{"formula": "Tl3PO3S", "sg": "P6_3, hexagonal", "xc": "r2SCAN+rVV10", "net spin moment [Bohr magnetons per atom]": 0.00}
{"formula": "AsTeI", "sg": "P3m1, trigonal", "xc": "r²SCAN", "electron density-of-states effective mass [m_0]": 1.54, "m*e along the lightest axis [m_0]": 0.49, "heaviest principal electron mass [m_0]": 0.74, "CB to CB+1 separation ΔE at the CBM k-point [eV]": 0.32, "DOS effective mass md* for holes [m_0]": 2.76, "smallest principal effective mass of holes [m_0]": 0.48}
{"formula": "Hf4CN2S2", "sg": "P-3m1, trigonal", "xc": "r2SCAN+rVV10", "optical transmission window width above the lowest-energy plasmon [eV]": 0.00, "spectral width of the hyperbolic region [eV]": 0.72, "CIELAB chroma": 18, "lightness L*": 61, "colour coordinate a*": 16, "b* component in CIE L*a*b* color space": 10}
{"formula": "chlorosodalite (Na4Al3Si3O12Cl)", "xc": "DD-r2SCANH", "smallest vertical gap relative to the band gap Eg, both from DD-r2SCANH [eV]": 0.00}